compound, symmetry, method, remark, highest optical phonon frequency at Γ [cm-1]
gold tin antimonide (Au3Sn2Sb2), C2/m, DFT (r2SCAN), without LO-TO splitting, 152
Ca2Au2PSb, P3m1, PET-OMat-S (machine-learned potential), without LO-TO splitting, 200